Simulation summary

Task: estimate the r²SCAN result for Co₂₁Ge₂B₆ (space group Fm-3m, no. 225).
Answer: E_form -0.11 eV/atom

Task: estimate the GGA-PBEsol result for Bi2PdO4 (space group P4/ncc).
Answer: E_form -1.05 eV/atom

Task: estimate the r²SCAN result for V6AlAs (space group F4132).
Answer: E_form -0.35 eV/atom

Q: What does r2SCAN+rVV10 give for Ca3SnTe4 (space group R-3m)?
A: The E_form is -1.49 eV/atom.

Task: estimate the r2SCANh result for Nb₅Ba₃O₁₄N (space group P2, no. 3).
Answer: E_form -2.98 eV/atom

Q: What does r2SCAN+rVV10 give for MgK₂Te₄ (space group I-42d, no. 122)?
A: The E_form is -0.84 eV/atom.

Q: What does r²SCAN give for Ge₂ON₂ (space group Cmc2₁, no. 36)?
A: The E_form is -0.66 eV/atom.

Q: What does r2SCANh give for NdTiSbO6 (space group P312)?
A: The E_form is -2.83 eV/atom.

Task: estimate the optB86b-vdW result for AgOCN (space group P2₁/m, no. 11).
Answer: E_form -0.27 eV/atom
Experimentally, it has a formation enthalpy of -22.8 kcal/mol (cyanate, 298 K).

Task: estimate the r²SCAN result for MgSc₆B₈N₃ (space group P-3m1, no. 164).
Answer: E_form -1.20 eV/atom

Task: estimate the r²SCAN result for Sc₂TlPS₂ (space group P-3m1, no. 164).
Answer: E_form -1.62 eV/atom

Q: What does r²SCAN give for HgCl₂ (space group Pnnm, no. 58)?
A: The E_form is -0.79 eV/atom.
Experimentally, HgCl2 (Pnma) has a formation enthalpy of -224.3 kJ/mol, or -0.7749 eV/atom (298.15 K).

Q: What does HSE give for Hf₂Mg₅N₆ (space group C222, no. 21)?
A: The E_form is -1.00 eV/atom.

Task: estimate the r²SCAN result for Al₃Ga₃Tl₂Te₁₀ (space group R32, no. 155).
Answer: E_form -0.49 eV/atom

Q: What does r²SCAN give for Al₅Pd₄La₂ (space group Fmmm, no. 69)?
A: The E_form is -0.85 eV/atom.

Q: What does r²SCAN give for Fe₃O₅ (space group Cmcm, no. 63)?
A: The E_form is -1.54 eV/atom.

Q: What does r²SCAN give for Ni₃CaB (space group Pm-3m, no. 221)?
A: The E_form is -0.18 eV/atom.

Task: estimate the r2SCAN+rVV10 result for Po3Se4 (space group R-3m).
Answer: E_form 0.02 eV/atom

Task: estimate the HSE result for YN (space group F-43m, no. 216).
Answer: E_form -1.52 eV/atom
In the lab, YN (fcc, Fm-3m) shows a formation enthalpy of -1.55 eV/atom (298 K).

Task: estimate the r²SCAN result for orthorhombic SnTi₃.
Answer: E_form -0.34 eV/atom

Q: What does r²SCAN give for AuRhS2 (space group Pmmm)?
A: The E_form is -0.24 eV/atom.

Q: What does r2SCAN+rVV10 give for LaBa₇Si₁₆ (space group P-3m1, no. 164)?
A: The E_form is -0.47 eV/atom.

Task: estimate the r²SCAN result for PdNi₄Co₄ (space group I4/mmm, no. 139).
Answer: E_form 0.03 eV/atom

Task: estimate the r²SCAN result for Ru₂Sr₃O₇ (space group Ccce, no. 68).
Answer: E_form -2.23 eV/atom